Computed values

At the DFT-LDA level, cubic Sc2RuIr (Fm-3m) shows a volume of 15.5 Å³/atom.
At the vdW-DF level, orthorhombic ordered Cd0.25Hg0.75Te (Amm2) shows a volume of 39.4 Å³/atom.
According to PET-OMat-S (machine-learned potential), trigonal Nb3CoNi2Si3 (P3m1) (-1% biaxial strain in the (0001) plane) has a volume of 15.2 Å³/atom.
At the OFR2 level, cubic YRuZn4 (F-43m) shows a volume of 15.1 Å³/atom.
According to r2SCAN meta-GGA, orthorhombic CoGaGe (Pnma) (-1.5% biaxial strain in the (001) plane) has a volume of 14.1 Å³/atom.
According to r2SCAN meta-GGA, rhombohedral Mo5Al2C3 (R-3m) has a volume of 12.8 Å³/atom.
At the MACE-MPA-0 (machine-learned potential) level, trigonal IrAgCu2Al4 (P3m1) (-0.8% uniaxial strain along [0001]) shows a volume of 15.2 Å³/atom.
According to r2SCAN meta-GGA, NbMoCu2Al4 (C222) has a volume of 14.6 Å³/atom.
At the PET-OMat-S (machine-learned potential) level, tetragonal ordered Ni3In0.5Al0.25Ga0.25 (I4/mmm) (-1.6% biaxial strain in the (001) plane) shows a volume of 12.0 Å³/atom.
According to DFT (PBEsol), monoclinic InSbTe2 (C2/m) has a volume of 36.3 Å³/atom.
At the CHGNet 0.3.0 (machine-learned potential) level, cubic Ge7C (P-43m) (-1.6% biaxial strain in the (111) plane) shows a volume of 20.0 Å³/atom.
At the r2SCAN meta-GGA level, cubic CaMg (Pm-3m) (remark: doubtful) shows a volume of 31.3 Å³/atom.
At the SevenNet-0 (machine-learned potential) level, orthorhombic Fe6In2SnPb3 (Imm2) (remark: not the ground state) shows a volume of 19.6 Å³/atom.
According to DFT (PBEsol), monoclinic BaAg2GeSe3S (Cm) (-1.5% biaxial strain in the (010) plane) has a volume of 24.6 Å³/atom.
At the DFT (PBEsol) level, tetragonal HfCuSi2 (P4/nmm) shows a volume of 14.8 Å³/atom.
At the vdW-DF-cx level, Mo3S2Te4 (P3m1) shows a volume of 23.3 Å³/atom.